Calculated properties

## BaMgCu [P4/nmm], +1% biaxial strain in the (001) plane
r2SCAN meta-GGA results
mean density of states in a window of roughly ±0.2 eV centred on E_F: 0.744 states/eV per atom
mean biaxial stress (tension positive): 0.217 GPa